First-principles data

According to LDA, SnSiO4 (C2) (-0.8% uniaxial strain along [010]) has an energy relative to the unstrained cell of 0.060 meV/atom and a uniaxial stress, positive in tension of -0.177 GPa.